DFT results

When Li2AgAuI4 (lithium silver gold iodide) [I-42m] is calculated with r2SCAN+rVV10 shifted to the HSE06 gap, the refractive index at long wavelengths is 2.07, the electronic permittivity is 4.29, the refractive index at 589 nm is 2.17, the birefringence at long wavelengths is 0.019, the birefringence at 589 nm is 0.030 and the Abbe number is 13.

When CdGa2Br6 [C2/c] is calculated with r2SCAN+rVV10 shifted to the HSE06 gap, the refractive index at long wavelengths is 2.00, the electronic permittivity is 4.00, the refractive index at 589 nm is 2.07, the birefringence at long wavelengths is 0.031, the birefringence at 589 nm is 0.035 and the Abbe number is 18.

We ran r2SCAN+rVV10 shifted to the HSE06 gap on NaPb2YBr8 (sodium lead yttrium bromide) [P2/m] and found that its refractive index at long wavelengths is 2.01, its electronic permittivity is 4.06, its refractive index at 589 nm is 2.09, its birefringence at long wavelengths is 0.020, its birefringence at 589 nm is 0.020 and its Abbe number is 18.

When CsYCd2Br8 [C2/m] is calculated with r2SCAN+rVV10 shifted to the HSE06 gap, the refractive index at long wavelengths is 1.83, the electronic permittivity is 3.35, the refractive index at 589 nm is 1.88, the birefringence at long wavelengths is 0.060, the birefringence at 589 nm is 0.065 and the Abbe number is 25.

When Sr3Ce2HfAs6 (strontium cerium hafnium arsenide) [C2/m] is calculated with r2SCAN+rVV10 shifted to the HSE06 gap, the refractive index at long wavelengths is 3.73, the electronic permittivity is 13.9, the refractive index at 589 nm is 2.97, the birefringence at long wavelengths is 0.493, the birefringence at 589 nm is 0.198 and the onset of direct absorption at 1 per μm is 1.24 eV.

We ran r2SCAN shifted to the HSE06 gap on PbTbCuSe3 (lead terbium copper selenide) [Pnma] and found that its refractive index at long wavelengths is 3.05, its electronic permittivity is 9.32, its refractive index at 589 nm is 3.53, its birefringence at long wavelengths is 0.109, its birefringence at 589 nm is 0.243 and its onset of direct absorption at 1 per μm is 2.19 eV.

When MoP2O7 [P21/c] is calculated with r2SCAN+U shifted to the HSE06 gap, the refractive index at long wavelengths is 1.80, the electronic permittivity is 3.24, the refractive index at 589 nm is 2.01, the birefringence at long wavelengths is 0.134, the birefringence at 589 nm is 0.316 and the onset of direct absorption at 1 per μm is 2.06 eV.

When Fr2LiCeBr6 [Fm-3m] is calculated with r2SCAN+U shifted to the HSE06 gap, the refractive index at long wavelengths is 1.69, the electronic permittivity is 2.84, the refractive index at 589 nm is 1.71, the Abbe number is 51, the onset of direct absorption at 1 per μm is 6.13 eV and the theoretical onset above band gap is 1.32 eV.

We ran r2SCAN shifted to the HSE06 gap on Na2CdPt2O6 (sodium cadmium platinum oxide) [C2/m] and found that its refractive index at long wavelengths is 2.21, its electronic permittivity is 4.89, its refractive index at 589 nm is 2.31, its birefringence at long wavelengths is 0.294, its birefringence at 589 nm is 0.347 and its Abbe number is 16.

When MgK2Cl3F [Immm] is calculated with r2SCAN shifted to the HSE06 gap, the refractive index at long wavelengths is 1.59, the electronic permittivity is 2.52, the refractive index at 589 nm is 1.60, the birefringence at long wavelengths is 0.041, the birefringence at 589 nm is 0.044 and the Abbe number is 56.

Experiment gives LiFeO2 (phase not stated) a refractive index of 2.4 (at 589 nm). When gamma-LiFeO2 [I41/amd] is calculated with r2SCAN+U shifted to the HSE06 gap, the refractive index at long wavelengths is 2.17, the electronic permittivity is 4.72, the refractive index at 589 nm is 2.28, the birefringence at long wavelengths is 0.099, the birefringence at 589 nm is 0.130 and the Abbe number is 15.

We ran r2SCAN+rVV10 shifted to the HSE06 gap on C6H8Ag2N4O6S [P-1] and found that its refractive index at long wavelengths is 1.83, its electronic permittivity is 3.34, its refractive index at 589 nm is 1.90, its birefringence at long wavelengths is 0.383, its birefringence at 589 nm is 0.448 and its onset of direct absorption at 1 per μm is 2.77 eV.

When BaSbO2Cl [Cmcm] is calculated with r2SCAN shifted to the HSE06 gap, the refractive index at long wavelengths is 1.95, the electronic permittivity is 3.80, the refractive index at 589 nm is 2.00, the birefringence at long wavelengths is 0.109, the birefringence at 589 nm is 0.117 and the Abbe number is 29.

We ran r2SCAN shifted to the HSE06 gap + SOC on MgSHI [P63mc] and found that its refractive index at long wavelengths is 2.02, its electronic permittivity is 4.08, its refractive index at 589 nm is 2.08, its birefringence at long wavelengths is 0.004, its birefringence at 589 nm is 0.005 and its Abbe number is 24.

We ran r2SCAN shifted to the HSE06 gap on Na3H2F [P-3m1] and found that its refractive index at long wavelengths is 1.54, its electronic permittivity is 2.38, its refractive index at 589 nm is 1.57, its birefringence at long wavelengths is 0.021, its birefringence at 589 nm is 0.025 and its Abbe number is 25.

We ran r2SCAN shifted to the HSE06 gap on La2TeO6 [P321] and found that its refractive index at long wavelengths is 1.89, its electronic permittivity is 3.57, its refractive index at 589 nm is 1.92, its birefringence at long wavelengths is 0.009, its birefringence at 589 nm is 0.008 and its Abbe number is 44.

We ran r2SCAN+rVV10 shifted to the HSE06 gap on Li3BiBr6 (lithium bismuth bromide) [C2] and found that its refractive index at long wavelengths is 2.07, its electronic permittivity is 4.30, its refractive index at 589 nm is 2.16, its birefringence at long wavelengths is 0.047, its birefringence at 589 nm is 0.054 and its Abbe number is 16.

We ran r2SCAN+U shifted to the HSE06 gap on Ca2AlWO6 (calcium aluminum tungsten oxide) [P21/c] and found that its refractive index at long wavelengths is 2.15, its electronic permittivity is 4.60, its refractive index at 589 nm is 1.84, its birefringence at long wavelengths is 0.030, its birefringence at 589 nm is 0.184 and its onset of direct absorption at 1 per μm is 1.70 eV.

We ran r2SCAN+rVV10 shifted to the HSE06 gap on Cs6MgBr8 (cesium magnesium bromide) [Fm-3m] and found that its refractive index at long wavelengths is 1.60, its electronic permittivity is 2.57, its refractive index at 589 nm is 1.63, its Abbe number is 37, its onset of direct absorption at 1 per μm is 5.00 eV and its theoretical onset above band gap is 0.12 eV.

We ran r2SCAN+rVV10 shifted to the HSE06 gap on C8H10O4 [P-1] and found that its refractive index at long wavelengths is 1.63, its electronic permittivity is 2.65, its refractive index at 589 nm is 1.65, its birefringence at long wavelengths is 0.180, its birefringence at 589 nm is 0.196 and its Abbe number is 50.

When Rb3Tl2PuO6 (rubidium thallium plutonium oxide) [C2/m] is calculated with r2SCAN shifted to the HSE06 gap, the refractive index at long wavelengths is 2.12, the electronic permittivity is 4.48, the refractive index at 589 nm is 2.24, the birefringence at long wavelengths is 0.132, the birefringence at 589 nm is 0.180 and the Abbe number is 11.

When C9H10EuNO12 [P-1] is calculated with r2SCAN+rVV10 shifted to the HSE06 gap, the refractive index at long wavelengths is 1.67, the electronic permittivity is 2.79, the refractive index at 589 nm is 1.71, the birefringence at long wavelengths is 0.204, the birefringence at 589 nm is 0.237 and the Abbe number is 17.

When Sr2HfTe4 (strontium hafnium telluride) [Pbam] is calculated with r2SCAN+rVV10 shifted to the HSE06 gap, the refractive index at long wavelengths is 2.84, the electronic permittivity is 8.08, the refractive index at 589 nm is 3.28, the birefringence at long wavelengths is 0.219, the birefringence at 589 nm is 0.249 and the onset of direct absorption at 1 per μm is 1.43 eV.

When sulvanite-type NbCu3Te4 is calculated with r2SCAN+rVV10 shifted to the HSE06 gap, the refractive index at long wavelengths is 3.15, the electronic permittivity is 9.93, the refractive index at 589 nm is 4.13, the onset of direct absorption at 1 per μm is 2.09 eV, the theoretical onset above band gap is 0.57 eV and the onset of direct absorption at 10 per μm is 2.32 eV.